Computed values

With PBE, we obtain for 6H-SiC (P6<sub>3</sub>mc) (remark: doubtful: it includes the strain energy of another functional's geometry) a total energy with respect to the P3m1 structure of -0.28 meV per atom.